DFT results

Crystal  Theory  Remark  log₁₀ of the desorption rate coefficient in s⁻¹ at 200 °C  log₁₀ of the desorption rate coefficient in s⁻¹ at 300 °C  log₁₀ of the desorption rate coefficient in s⁻¹ at 400 °C
CoH(PF3)4 adsorbed on Co/Si-terminated CoSi(100)  detailed balance with unit sticking on optB88-vdW//rev-vdW-DF2  the same calculation in rev-vdW-DF2 missed its lab check on binding energies  7.7  9.4  10.5
SiO on Ru(10-11)  detailed balance with unit sticking on optB88-vdW//rev-vdW-DF2  the same calculation in rev-vdW-DF2 missed its lab check on binding energies  -18.2  -12.2  -7.9